Computed values

AgZn2GaO4 (I-42m), neutral Zn vacancy, 32-atom cell; r2SCAN meta-GGA; calculated widest gap near the Fermi level: 0.930 eV; calculated gap between filled and empty levels: 0.000 eV